the gas-phase dissociative ionization e⁻ + SeCl(OEt) → SeCl + OEt⁺ (rearranged) + 2 e⁻; ωB97M-V//ωB97X-D3(BJ) (remark: not checked against measurements); thermochemical threshold E<sub>th</sub>(0 K) 8.53 eV
gas-phase dissociative ionization e⁻ + AlMe(SH) → Al(SH)⁺ + CH3 + 2 e⁻; r2SCAN-D4//ωB97X-D3(BJ) (remark: not checked against measurements); thermochemical threshold E<sub>th</sub>(0 K) 10.17 eV
gas-phase ion-pair formation e⁻ + SiCpH2 → SiH2⁺ + Cp⁻ + e⁻; B2GP-PLYP-D3(BJ)//ωB97X-D3(BJ) (remark: not checked against measurements); thermochemical threshold E<sub>th</sub>(0 K) 9.19 eV
gas-phase dissociative electron attachment e⁻ + TaCl5(NHMe2) → TaCl5⁻ + HNMe2; B2GP-PLYP-D3(BJ)//ωB97X-D3(BJ) (remark: not checked against measurements); thermochemical threshold E<sub>th</sub>(0 K) -1.03 eV
gas-phase dissociative ionization e⁻ + BCl3(NCMe) → BCl3⁺ + MeCN + 2 e⁻, NCMe: acetonitrile; B2GP-PLYP-D3(BJ)//ωB97X-D3(BJ) (remark: not checked against measurements); thermochemical threshold E<sub>th</sub>(0 K) 11.73 eV
gas-phase dissociative ionization e⁻ + Ru(CNMe) → Ru⁺ + CNMe + 2 e⁻, CNMe: methyl isocyanide; CCSD(T)//ωB97X-D3(BJ) (remark: not checked against measurements; a large triples correction; an atom's spin-orbit lowering may be too small); thermochemical threshold E<sub>th</sub>(0 K) 8.98 eV
the gas-phase dissociative ionization e⁻ + CuCp → Cu + Cp⁺ + 2 e⁻; r2SCAN-D4//ωB97X-D3(BJ) (remark: not checked against measurements); thermochemical threshold E<sub>th</sub>(0 K) 10.41 eV
gas-phase dissociative ionization e⁻ + c-C4H2F6 → C4HF6 (SMILES FC1(F)[CH]C(F)(F)C1(F)F) + H⁺ + 2 e⁻, parent molecule: 1,1,2,2,3,3-hexafluorocyclobutane; ωB97M-V//ωB97X-D3(BJ); thermochemical threshold E<sub>th</sub>(0 K) 17.88 eV
gas-phase reaction e + WOCl<sub>4</sub>(OH<sub>2</sub>) → WOCl<sub>3</sub>(OH<sub>2</sub>) + Cl⁺ + 2e; PBE0-D3(BJ)//ωB97X-D3(BJ) (remark: not checked against measurements); thermochemical threshold E<sub>th</sub>(0 K) 15.59 eV
electron-impact ion-pair formation from gas-phase ScCl<sub>3</sub>(OH<sub>2</sub>) giving ScCl<sub>2</sub>(OH<sub>2</sub>)⁺ and Cl⁻; B2GP-PLYP-D3(BJ)//ωB97X-D3(BJ) (remark: not checked against measurements); thermochemical threshold E<sub>th</sub>(0 K) 8.01 eV
the gas-phase dissociative electron attachment e⁻ + Ge(CH2SiMe3)Cl3 → Ge(CH2SiMe3)Cl2⁻ + Cl; r2SCAN-D4//ωB97X-D3(BJ) (remark: not checked against measurements); thermochemical threshold E<sub>th</sub>(0 K) 1.12 eV
the gas-phase dissociative electron attachment e⁻ + B(SH) → B⁻ + SH; CCSD(T)//ωB97X-D3(BJ) (remark: not checked against measurements); thermochemical threshold E<sub>th</sub>(0 K) 3.82 eV
the gas-phase dissociative ionization e⁻ + Zn(SiH3) → Zn + SiH3⁺ + 2 e⁻; B2GP-PLYP-D3(BJ)//ωB97X-D3(BJ) (remark: not checked against measurements); thermochemical threshold E<sub>th</sub>(0 K) 8.61 eV
gas-phase dissociative electron attachment e⁻ + InF3(PMe3) → InF3⁻ + PMe3; r2SCAN-D4//ωB97X-D3(BJ) (remark: not checked against measurements); thermochemical threshold E<sub>th</sub>(0 K) -0.88 eV
gas-phase dissociative ionization e⁻ + TaCl4(StBu) → TaCl4⁺ + StBu + 2 e⁻; r2SCAN-D4//ωB97X-D3(BJ) (remark: not checked against measurements); thermochemical threshold E<sub>th</sub>(0 K) 9.81 eV
gas-phase dissociative ionization e⁻ + PH2(tBu) → PH2⁺ + tBu + 2 e⁻; PBE0-D3(BJ)//ωB97X-D3(BJ) (remark: not checked against measurements); thermochemical threshold E<sub>th</sub>(0 K) 12.60 eV
dissociative electron attachment to gas-phase CF<sub>3</sub>CH<sub>2</sub>CHF<sub>2</sub> forming CHF<sub>2</sub>⁻ and CF<sub>3</sub>CH<sub>2</sub>, parent molecule: 1,1,1,3,3-pentafluoropropane; CCSD(T)//ωB97X-D3(BJ) (remark: not checked against measurements); thermochemical threshold E<sub>th</sub>(0 K) 3.36 eV
the gas-phase dissociative electron attachment e⁻ + butyrolactone → C4H5O2⁻ (SMILES O=C1[CH]CCO1) + H, parent molecule: γ-butyrolactone; B2GP-PLYP-D3(BJ)//ωB97X-D3(BJ) (remark: not checked against measurements); thermochemical threshold E<sub>th</sub>(0 K) 2.34 eV
gas-phase dissociative ionization e⁻ + BMe2(NEt2) → BMe(NEt2) + CH3⁺ + 2 e⁻; ωB97M-V//ωB97X-D3(BJ) (remark: not checked against measurements); thermochemical threshold E<sub>th</sub>(0 K) 14.19 eV
capture of a free electron by vapor-phase PtCl2(CO) with dissociation to PtCl2⁻ + CO; r2SCAN-D4//ωB97X-D3(BJ) (remark: not checked against measurements); thermochemical threshold E<sub>th</sub>(0 K) -1.46 eV
gas-phase dissociative electron attachment e⁻ + Co(allyl) → Co⁻ + allyl; CCSD(T)//ωB97X-D3(BJ) (remark: not checked against measurements); thermochemical threshold E<sub>th</sub>(0 K) 1.10 eV
gas-phase dissociative electron attachment e⁻ + AlMe2(OAc) → AlMe(OAc) + CH3⁻; CCSD(T)//ωB97X-D3(BJ) (remark: not checked against measurements); thermochemical threshold E<sub>th</sub>(0 K) 3.65 eV
gas-phase dissociative electron attachment e⁻ + TeMe(NHMe) → TeMe + NHMe⁻; PBE0-D3(BJ)//ωB97X-D3(BJ) (remark: not checked against measurements); thermochemical threshold E<sub>th</sub>(0 K) 1.60 eV
the gas-phase dissociative electron attachment e⁻ + ScHEt2 → ScHEt⁻ + C2H5; PBE0-D3(BJ)//ωB97X-D3(BJ) (remark: not checked against measurements); thermochemical threshold E<sub>th</sub>(0 K) 2.07 eV
GeI<sub>2</sub>⁺ formation from gas-phase GeHI<sub>2</sub> (e⁻ + GeHI<sub>2</sub> → GeI<sub>2</sub>⁺ + H + 2e⁻); r2SCAN-D4//ωB97X-D3(BJ) (remark: not checked against measurements); thermochemical threshold E<sub>th</sub>(0 K) 10.39 eV
gas-phase reaction e + PtOCl<sub>2</sub> → PtOCl + Cl⁺ + 2e; B2GP-PLYP-D3(BJ)//ωB97X-D3(BJ) (remark: not checked against measurements; a ground state's spin is unsure); thermochemical threshold E<sub>th</sub>(0 K) 15.08 eV
gas-phase ion-pair formation e⁻ + MoEtCl3 → MoCl3⁻ + C2H5⁺ + e⁻; r2SCAN-D4//ωB97X-D3(BJ) (remark: not checked against measurements); thermochemical threshold E<sub>th</sub>(0 K) 8.18 eV
the gas-phase dissociative electron attachment e⁻ + PH2Cl → PH2 + Cl⁻; r2SCAN-D4//ωB97X-D3(BJ) (remark: not checked against measurements); thermochemical threshold E<sub>th</sub>(0 K) -0.32 eV
the gas-phase dissociative ionization e⁻ + CH2=CF → CF⁺ + CH2 + 2 e⁻, parent molecule: 1-fluorovinyl radical; CCSD(T)//ωB97X-D3(BJ) (remark: not checked against measurements); thermochemical threshold E<sub>th</sub>(0 K) 14.36 eV
gas-phase dissociative electron attachment e⁻ + Rh(Me-amd)(C2H4)2 → Rh(C2H4)2⁻ + Me-amd, Me-amd: N,N'-dimethylacetamidinato; B2GP-PLYP-D3(BJ)//ωB97X-D3(BJ) (remark: not checked against measurements); thermochemical threshold E<sub>th</sub>(0 K) 2.29 eV
gas-phase reaction e + MnBr(CO) → Mn(CO) + Br⁺ + 2e; B2GP-PLYP-D3(BJ)//ωB97X-D3(BJ) (remark: not checked against measurements; spin-contaminated; a ligand is only loosely held, with no true bond); thermochemical threshold E<sub>th</sub>(0 K) 14.81 eV
the gas-phase dissociative ionization e⁻ + AlPhCl2 → AlPhCl⁺ + Cl + 2 e⁻; B2GP-PLYP-D3(BJ)//ωB97X-D3(BJ) (remark: not checked against measurements); thermochemical threshold E<sub>th</sub>(0 K) 11.83 eV